Simulation summary

MACE-MPA-0 (machine-learned potential) predicts that the (110) surface of Hf5MnFe4 (P4/mmm, No. 123) (8.8 Å film) has a surface energy σ of 1.99 J m⁻².

SOGGA predicts that the (110) surface of Ni5CuAl4 (P4/mmm, No. 123) (8.1 Å film) (remark: doubtful: it includes the strain energy of another functional's geometry) has a surface energy σ of 1.99 J m⁻².

DFT-PBEsol gives the (11-20) surface of B5SbAs4 (R3m, No. 160) (6.9 Å film) a surface energy σ of 1.47 J m⁻².

optB86b-vdW predicts that the (11-20) surface of Sr2CdO3 (P-3m1, No. 164) (10.6 Å film) (remark: doubtful: it includes the strain energy of another functional's geometry) has a surface energy σ of 1.28 J m⁻².